DFT results

Q: What does r2SCAN+rVV10 give for the reaction O-H* + O-TaCl4* → (O)2TaCl3* + HCl (later ligand exchange; following O-H* + TaCl5 → O-TaCl4* + HCl; the grafted Ta is bonded to one O of the surface; one surface proton has also moved) on amorphous Ta2O5 surface bearing 4.7 OH groups per nm² (1.27 nm² cell) (remark: may be largely strain; one patch of a glass that a learned potential made)?
A: The r(Ta-O), bond formed, in the product geometry is 1.94 Å.

Task: estimate the r2SCAN-D4/SMD//B3LYP-D4 result for the cleavage of the Y–O bond by HF in water for the Y(OH)2(H2O)-OY(OH)2(H2O) cluster model of Y2O3 (3 further explicit waters, etchant at 1 mol/L, a path on which the metal first binds the new group) (remark: this method missed its lab check; the change with temperature is unreliable; the metal has fewer neighbors than in many solids, so may react far more easily than its film; the metal may hold too few waters; ωB97M-V's barriers on metals are below measured ones; forms with a further bridge, which can be much lower, were left out).
Answer: common logarithm of the transition-state theory (TST) rate per bond per second in 1 molar etchant at 80 °C 7.2

Q: What does PBEsol on HSE06 geometries give for Mg on Hf's site next to Si on Hf's site in HfO2 [Pca21] (charge -3, spin 1/2, about C1 symmetry, nucleus: O with 1 Si at 1.68 Å and 2 Hf at 2.17 to 2.21 Å, 1.68 Å from the atom with the most spin) (remark: the electron may be partly the host's own)?
A: The a_iso(¹⁷O) is -67.2 MHz, the axial component of the ¹⁷O hyperfine tensor, (A∥ − A_iso)/2 is -10.2 MHz and the spin density integrated over the atom's Voronoi cell is 0.067 electrons.

Q: What does r2SCAN-D4//ωB97X-D3(BJ) give for an intermediate of the gas-phase ligand exchange Ni(acac)2 + Al(CH3)2Cl → Ni(acac)Cl + Al(acac)(CH3)2 (triplet, with both the old and the new bonds; acac: acetylacetonate) (remark: not checked against measurements; a ground state's spin is unsure)?
A: The enthalpy relative to the separated reactants at 298 K is -153.5 kJ mol⁻¹.

Task: estimate the r²SCAN result for nickel at the coincidence-lattice interface between the (001) faces of Cu and TiN (substituting on the most compressed Cu site, one solute atom per 0.83 nm², matched at 13:9 surface cells, rotated by 33.7°, TiN strained by 1.5% and 1.5%) (remark: not checked against measurements; an idealized interface, with no sites tried inside the TiN).
Answer: segregation energy ΔE_seg from a bulk Cu substitutional site (negative if bound) 0.12 eV

Q: What does PBEsol at r2SCAN's lattice give for the complex formed by substitutional Mg on the Si site and a C antisite on the Si site in 4H-SiC [P63mc] (4H polytype, charge +1, Cs symmetry) (remark: the ground state's spin is unsure)?
A: The d_min(C–C) at the defect is 1.432 Å.

Q: What does HSE06 give for O_i near the a-SiO2/a-InGaZnO4 interface (1.2 Å into the amorphous InGaZnO4 from interface 1, bonded to 1 In + 1 O at charge +2, bonded to 2 Ga + 1 In at charge -2) (remark: one site in one model; a metastable level; the glass itself may hold the carrier; the defect moves or rebonds away from this site; this method missed its lab check; includes rebonding)?
A: The ΔQ = (Σ mi ΔR_i²)^½ between charge states 0 and -1 is 20.9 amu^½ Å.

Q: What does ωB97M-V//ωB97X-D3(BJ) give for gaseous Hf(SiH3)(NMe2)2 (name: bis(dimethylamido)(silyl)hafnium) (remark: not checked against measurements; a ground state's spin is unsure; spin-contaminated)?
A: The adiabatic EA is 0.37 eV.

Q: What does r²SCAN give for an O atom (bonded to 1 Ga and 3 Zn; 3.75 Å from the defect) at interstitial H (charge +1; as a hydroxyl; nearest metals Ga at 2.5 Å, Zn at 2.6 Å, In at 3.0 Å, Zn at 3.0 Å and Zn at 3.1 Å) in amorphous multicomponent oxide with In, Ga and Zn cations in a mole ratio of 1:3:6 (remark: not checked against measurements; a learned potential made the glass; without the cell's charged background, about 0.2 eV higher per unit of positive charge; with the core hole its sign may differ)?
A: The initial-state oxygen 1s core-electron binding energy minus its mean value in the film without defects is 0.01 eV and the initial-state oxygen 1s core-electron binding energy minus that of the same atom without the defect is 0.08 eV.

Task: estimate the LAK on r2SCAN geometries result for an In atom (bonded to 5 O at 2.06 to 2.24 Å) in a-InZnO (In:Zn = 1:1) (defect-free, quenched sample 5) (remark: such values missed their lab check, which had only other elements; a learned potential made the glass).
Answer: C_Q (e²qQ/h) of ¹¹⁵In -139 MHz

Q: What does HSE06 give for substitutional Mg on the Ge site in α-quartz GeO2 [P3121] (charge +2, spin 2, about C1 symmetry, nucleus: O with 1 Ge at 1.80 Å, with the most spin) (remark: a lower, rearranged state exists; the ground state is unsure)?
A: The p-orbital spin population in the atom's PAW sphere is 0.811 electrons.

Task: estimate the PBEsol on r2SCAN geometries result for substitutional Rh on the Ta site in TaN [P-62m] (the lowest of the inequivalent sites) (remark: not checked against measurements; may not be converged with the cell's size).
Answer: dissolution energy of Rh with elemental bulk Rh and Ta as reference states 3.36 eV

Q: What does RPBE on r2SCAN geometries give for vacancy-mediated Rh diffusion in Ta2C [P-3m1] (on Ta's site, paired with a vacancy of Ta, rich limits set by the pure elements or spontaneous vacancies, ignoring other compounds) (remark: the same calculation in r2SCAN missed its lab check; diffusion in real samples may be far faster)?
A: The Ta-rich activation energy for diffusion via equilibrium vacancies is 7.70 eV and the C-rich activation energy for diffusion via equilibrium vacancies is 6.70 eV.

Q: What does PBE0-D3(BJ)/SMD//B3LYP-D4 give for aqueous H2O2/F⁻ oxidation of the Ge-Si bond in a Ge(SiH3)2(OH)-SiH3 cluster representing SiGe (3 further explicit waters, etchant at 1 mol/L, its parts already together, multistep oxidation) (remark: this method missed its lab check; ωB97M-V's barriers for Ge and SiGe are far above those from measured etch rates)?
A: The Gibbs energy of activation at 25 °C taken as the largest increase from the reactants or any preceding minimum is 65.2 kJ mol⁻¹ and the log₁₀(k_TST/s⁻¹) per bond (25 °C, [preassociated etchant] = 1 M) is 1.4.

Task: estimate the transition-state theory with Eckart tunneling on ωB97M-V//ωB97X-D3(BJ) result for gas-phase ligand exchange between InH2(CH3) and SiH4 to form InH3 and SiH3CH3 (remark: not checked against measurements).
Answer: log10 of the bimolecular rate constant in cm³/(molecule·s) at 100 °C (high-pressure limit) -31.8, log10 of the bimolecular rate constant in cm³/(molecule·s) at 200 °C (high-pressure limit) -27.8, log10 of the bimolecular rate constant in cm³/(molecule·s) at 300 °C (high-pressure limit) -25.3 and log10 of the bimolecular rate constant in cm³/(molecule·s) at 400 °C (high-pressure limit) -23.4

Q: What does r²SCAN give for Cu substituting for Si at the (103)[010] symmetric tilt grain boundary in C11b WSi2 (one solute atom per 1.00 nm²) (remark: not checked against measurements)?
A: The Rice-Wang change in cleavage work per impurity atom (negative when embrittling), impurity left in place on cleavage is 0.95 eV, the change in ideal work of separation per area, solute remaining where cleavage leaves it is 0.15 J/m² and the solute segregation energy to the free surface of WSi2, substitutional bulk reference, no migration to another surface site after cleavage (negative favours segregation) is 0.06 eV.